Q: What does r2SCAN meta-GGA give for a Ga atom (bonded to 4 O; 3.26 Å from the defect) at an O vacancy holding two H (charge +2; as one H on metal and a hydroxyl; the missing O was bonded to 2 Ga and 1 Zn; nearest metals Ga at 1.8 Å, Ga at 1.9 Å, Zn at 3.2 Å, Ga at 3.4 Å and Ga at 3.5 Å) in amorphous ternary oxide containing gallium and zinc in a mole ratio of 2 to 1 (remark: such values missed their lab check; a learned potential made the glass)?
A: The quadrupole coupling C_Q of ⁷¹Ga is -12.9 MHz and the field-gradient asymmetry η is 0.89.